- orthorhombic Ba<sub>4</sub>In<sub>2</sub>Te<sub>2</sub>Se<sub>5</sub> (space group Imm2): r2SCAN volume per atom 42 A^3/atom
- monoclinic Mg<sub>2</sub>Cd<sub>2</sub>TeSe<sub>3</sub> (space group C2): Meep, on r²SCAN+rVV10 with the gap of HSE06 flat-lens zone efficiency at λ = 633 nm 56.1 %
- monoclinic PbTi<sub>2</sub>O<sub>6</sub> (space group C2/m): Meep, on r²SCAN with the gap of HSE06 flat-lens zone efficiency at λ = 633 nm 60.3 %
- monoclinic Mg<sub>3</sub>Ag<sub>6</sub>Zn (space group P2<sub>1</sub>/m): r2SCAN volume per atom 17 A^3/atom
- orthorhombic LuInO<sub>3</sub> (space group Ibca): r²SCANh computed minimum direct energy gap 3.48 eV, computed band-gap energy (incl. SOC) 3.40 eV, volumetric mass density 8.33 g/cm^3, energy relative to the most stable decomposition products 28 meV per atom; vs experiment: LuInO3 (P63cm): density = 8.3 g/cm³
- trigonal Ca<sub>2</sub>RhZn<sub>6</sub> (space group P-3m1): r2SCAN ρ<sub>ph</sub>(300 K) along the best-conducting direction (r2SCAN, SOC-corrected where applicable) 21.86 uOhm cm
- tetragonal Zr<sub>2</sub>CoAl<sub>8</sub> (space group P4/mmm): r2SCAN transport spin polarization (negative if minority spins dominate) 0.00 %, ω<sub>p</sub>,min over all directions 2.58 eV, largest principal plasma frequency 5.14 eV, ρλ figure of merit 18.0 10⁻¹⁶ Ω m², minimum ρλ over the transport axes 13.9 10⁻¹⁶ Ω m², resistivity × electron MFP, worst axis 43.5 10⁻¹⁶ Ω m²
- tetragonal ZnIn<sub>2</sub>SnP<sub>4</sub> (space group I-42m): HSE06 computed minimum direct energy gap 1.52 eV, computed band-gap energy (incl. SOC) 1.49 eV
- orthorhombic Nb<sub>5</sub>GaC<sub>2</sub>(103) surface (space group Immm): r2SCAN surface energy σ 2.2 J/m²
- monoclinic CuCoBr<sub>4</sub> (space group P2/m): r2SCAN E<sub>form</sub> -0.5 eV atom⁻¹
- Sc2BiTe (space group P63/mmc): r2SCAN transport spin polarization (negative if minority spins dominate) 0.00 %, ω<sub>p</sub>,min over all directions 2.72 eV, largest principal plasma frequency 3.23 eV, ρλ figure of merit 21.3 10⁻¹⁶ Ω m², minimum ρλ over the transport axes 19.8 10⁻¹⁶ Ω m², resistivity × electron MFP, worst axis 25.0 10⁻¹⁶ Ω m²
- orthorhombic GaAl<sub>2</sub>N<sub>3</sub> (space group Cmc2<sub>1</sub>), temperature: 300: HSE06 BTE-calculated κ<sub>latt</sub> in the direction of easiest heat flow at 300 K (DFT-HSE06) 119.36 W m⁻¹ K⁻¹, average isotopically pure lattice thermal conductivity at 300 K (BTE, HSE06) 115.12 W m⁻¹ K⁻¹, 4ph share of the total scattering rate of heat-carrying phonons at 300 K (HSE06 phonon BTE) 1.7 %, mean free path above which phonons carry half of the heat at 300 K (Boltzmann transport, HSE06) 652.1 nm, lattice thermal conductivity along the a axis at 300 K from the Boltzmann transport equation with HSE06 105.09 W m⁻¹ K⁻¹, phononic thermal conductivity κ<sub>ph</sub> parallel to the crystallographic b axis at 300 K from the BTE at the HSE06 level 108.86 W m⁻¹ K⁻¹
- orthorhombic ScIrSi (space group Pnma): r2SCAN ρ(300 K) 75 uOhm cm
- tetragonal Li<sub>2</sub>SnGeS<sub>4</sub> (space group I-42m): G0W0@r²SCAN G₀W₀ valence-band complexity factor 2.7, m<sub>h</sub>* (G0W0, lightest direction) 0.49 mₑ, hole mass m<sub>h</sub> at the G_0W_0 level (max. over directions) 1.01 mₑ, assured p-type complexity factor calculated with G0W0 2.7, assured G0W0 hole DOS effective mass 1.45 mₑ
- hexagonal Ti<sub>3</sub>Bi (space group P6<sub>3</sub>/mmc), non-spin-polarized: r2SCAN volume per atom 19 A^3/atom
- monoclinic Cd<sub>3</sub>Ni<sub>3</sub>(AsO<sub>4</sub>)<sub>4</sub> (space group P2<sub>1</sub>/c): r²SCAN+U volume per atom 13 A^3/atom